{"compound": "PdCoNiSi6", "space_group": "Imm2", "method": "r2SCAN+rVV10", "calculated bandgap energy [eV]": 0.00}
{"compound": "YGe2", "space_group": "Cmcm", "method": "SCAN", "density of electronic states g(E) within roughly 0.2 eV on either side of the Fermi level [states/eV per atom]": 0.420}
{"compound": "SnPtS4", "space_group": "P-4m2", "method": "hybrid DFT (HSE06)", "calculated bandgap energy [eV]": 2.27}
{"compound": "Ti2Pt3S3Se7", "space_group": "P3m1", "system": "under 3 GPa", "method": "rev-vdW-DF2", "average volume per atom [Å³/atom]": 19.4}